Calculated properties

| Crystal | Case | Method | Remark | Quadrupole coupling C_Q of ¹⁷O [MHz] |
|---|---|---|---|---|
| a-In–Ga–Zn–O with cation ratio In:Ga:Zn = 2:1:2 | O atom (bonded to 2 In and 1 Ga; 2.76 Å from the defect) at an O vacancy holding two H (charge 0; as two H on metals; the missing O was bonded to 3 In and 1 Ga; nearest metals Ga at 1.9 Å, In at 2.3 Å, In at 2.6 Å, In at 2.6 Å and Ga at 3.3 Å) | LAK on r²SCAN geometries | such values missed their lab check; a learned potential made the glass | 5.27 |